DFT results

Within r²SCAN+U, Sr4CuFe3O12 (Im-3m) is found to have a wavelength (dip in reflectance) of 610 nm and a reflectance (dip in reflectance) of 17 %.
Within r²SCAN+rVV10, hexagonal La6AlTe2 (P-62m, No. 189) is found to have a resistivity times mean free path along worst axis of 50.4 ×10⁻¹⁶ Ω m² and a spin polarisation of current of 12 %.
monoclinic Li2PbMg3O6 (C2/m, No. 12) was studied in r2SCAN meta-GGA, where its energy above hull equals 8 meV/atom, its cohesive energy equals 4.62 eV/atom, its density equals 5.44 g/cm³ and its formation energy with spin-orbit coupling equals -2.251 eV/atom.
CaLaFeTaO6 (Pc) was studied in r²SCAN+U, where its bulk over shear modulus equals 2.60, its longitudinal sound speed equals 5.93 km/s, its transverse sound speed equals 2.99 km/s, its mean sound speed equals 3.35 km/s, its Debye temperature equals 429 K and its minimum lattice thermal conductivity equals 1.2 W/(m K).
RbGe3As3 (Pnma) was studied in r²SCAN+rVV10, where its formation energy equals -0.26 eV per atom.
Within r²SCAN+rVV10, monoclinic HfVSe4 (C2/m, No. 12) is found to have a calculated band gap with spin-orbit coupling of 0.00 eV.
Within r2SCAN meta-GGA, hexagonal Sc2Mg2InGa (P-6m2, No. 187) is found to have a nearest neighbours (Mg–Ga) of 2.72 Å, a nearest neighbours (Mg–In) of 2.72 Å and a nearest neighbours (Sc–Mg) of 3.16 Å.
hexagonal Y2Co3Ge (P6_3/mmc, No. 194) was studied in r2SCAN meta-GGA, where its permittivity at 633 nm (ε1) equals -0.83 and its permittivity at 633 nm (ε2) equals 24.
Within r²SCAN+rVV10 shifted to the HSE06 gap, trigonal Rb14Ba2O9 (P-3, No. 147) is found to have a refractive index at long wavelengths of 1.78, an electronic permittivity of 3.17, a refractive index at 589 nm of 1.85, a birefringence at long wavelengths of 0.004, a birefringence at 589 nm of 0.006 and an onset of direct absorption at 1 per μm of 3.18 eV.
Within r²SCAN+rVV10 shifted to the HSE06 gap, monoclinic KAgMgCl6 (C2, No. 5) is found to have a refractive index at long wavelengths of 2.22, an electronic permittivity of 4.94, a birefringence at long wavelengths of 0.927, a birefringence at 589 nm of 1.082, an onset of direct absorption at 1 per μm of 1.30 eV and a calculated onset above band gap of 0.07 eV.
LaMg7 (P-6m2) was studied in r2SCAN meta-GGA, where its field gradient Vzz (La) equals 3.63 ×10²¹ V/m², its field gradient's asymmetry (La) equals 0.00, its quadrupole coupling size (La) equals 18.1 MHz and its highest NQR line (La) equals 3.87 MHz.
Within r2SCAN meta-GGA, tetragonal SrAg2Ga2 (I4/mmm, No. 139) is found to have an interband ε2 (0.5 eV) of 40, an interband ε2 (0.75 eV) of 38, an interband ε2 (1 eV) of 33, an interband ε2 (1.25 eV) of 30, an interband ε2 (1.5 eV) of 25 and an interband ε2 (2 eV) of 10.
Within r2SCAN meta-GGA, rhombohedral HfZrCu6 (R-3, No. 148) is found to have a permittivity at 633 nm (ε1) of 3.8 and a permittivity at 633 nm (ε2) of 22.
Within r²SCAN+rVV10, tetragonal Pb3SnSe4 (P4/mmm, No. 123) is found to have a permittivity at 633 nm (ε1) of 26 and a permittivity at 633 nm (ε2) of 18.
orthorhombic Cs2LiInSb2 (Ibam, No. 72) was studied in r²SCAN+rVV10, where its quadrupole coupling size (Li) equals 0.067 MHz, its highest NQR line (Li) equals 0.038 MHz, its field gradient Vzz (In) equals 2.23 ×10²¹ V/m², its field gradient's asymmetry (In) equals 0.28, its quadrupole coupling size (In) equals 41.7 MHz and its highest NQR line (In) equals 6.90 MHz.
monoclinic La3Mg7Ge4 (C2/m, No. 12) was studied in r2SCAN meta-GGA, where its elastic constant (C11) equals 125 GPa, its elastic constant (C12) equals 30.8 GPa, its elastic constant (C13) equals 23.1 GPa, its elastic constant (C22) equals 115 GPa, its elastic constant (C23) equals 41.6 GPa and its elastic constant (C33) equals 89.4 GPa.
Within r²SCAN+rVV10, tetragonal Y5GaTe4 (I4/m, No. 87) is found to have a states at the Fermi level of 0.36 per eV per atom.
monoclinic Rb2TlNpBr6 (P2_1/c, No. 14) was studied in r²SCAN+rVV10, where its nearest neighbours (Np–Br) equals 2.88 Å, its nearest neighbours (Tl–Br) equals 3.22 Å and its nearest neighbours (Rb–Br) equals 3.38 Å.
LaCuAs2 (P4/nmm) was studied in r2SCAN meta-GGA, where its calculated band gap equals 0.00 eV.
orthorhombic LaYRhGa (Amm2, No. 38) was studied in r2SCAN meta-GGA, where its electrons per atom (filled shells, Rh 4d) equals 8.3, its band centre from the Fermi level (filled shells, Rh 4d) equals -2.56 eV, its electrons per atom (filled shells, Ga 4s) equals 1.2, its band centre from the Fermi level (filled shells, Ga 4s) equals -6.43 eV, its electrons per atom (filled shells, Ga 4p) equals 2.4 and its band centre from the Fermi level (filled shells, Ga 4p) equals -1.79 eV.
monoclinic Ba6ZnGa3 (P2_1/m, No. 11) was studied in r2SCAN meta-GGA, where its formation energy equals -0.25 eV per atom.
C26H32N2NiO2S4 (P-1) was studied in r²SCAN+rVV10, where its elastic constant (C24) equals 5.3 GPa, its elastic constant (C25) equals -4.1 GPa, its elastic constant (C26) equals -5.9 GPa, its elastic constant (C34) equals 3.6 GPa, its elastic constant (C35) equals -2.0 GPa and its elastic constant (C36) equals -2.6 GPa.
tetragonal NiIrPt6 (I4/mmm, No. 139) was studied in r2SCAN meta-GGA, where its mean interband ε2 from 800 to 2500 nm equals 87.
monoclinic Pb2ThF8 (C2/m, No. 12) was studied in r²SCAN+rVV10, where its hole density of states mass equals 7.5 m_e, its effective density of valence states at 300 K equals 5.2e+20 per cm³ and its distance to the next valence band equals 0.04 eV.
trigonal Ni2RuRh2 (P-3m1, No. 164) was studied in r2SCAN meta-GGA, where its interband ε2 (3 eV) equals 15 and its interband ε2 (5 eV) equals 4.6.
Within r2SCAN meta-GGA, tetragonal Ti4CrSi3 (I4/mcm, No. 140) is found to have a net magnetic moment of 0.00 μB per atom.
monoclinic C12H11NO3S2 (P2_1, No. 4) was studied in r²SCAN+rVV10, where its gap slope with pressure equals -40.4 meV/GPa, its calculated gap slope with log volume equals 0.41 eV, its calculated least direct gap slope with log volume equals 0.42 eV and its hydrostatic bulk modulus equals 10.0 GPa.
Within r2SCAN meta-GGA, LaVSe3 (Pnma) is found to have an elastic constant (C11) of 116 GPa, an elastic constant (C12) of 48.1 GPa, an elastic constant (C13) of 56.1 GPa, an elastic constant (C22) of 138 GPa, an elastic constant (C23) of 44.1 GPa and an elastic constant (C33) of 135 GPa.
Within r2SCAN meta-GGA, cubic CaMgAuZn (F-43m, No. 216) is found to have a permittivity at 633 nm (ε1) of -17 and a permittivity at 633 nm (ε2) of 5.1.
Within r²SCAN+U, monoclinic Bi2Cu(SeO3)4 (P2_1/c, No. 14) is found to have a site moments (Cu) of 0.70 μB.
monoclinic ZrIrP (P2_1/m, No. 11) was studied in r2SCAN meta-GGA, where its mean Bader charge (Zr) equals 1.70 e, its mean Bader charge (Ir) equals -0.85 e and its mean Bader charge (P) equals -0.84 e.
Within r²SCAN+rVV10, tetragonal Ga2GeTe4 (I-4, No. 82) is found to have a distance to the next valence band of 1.38 eV.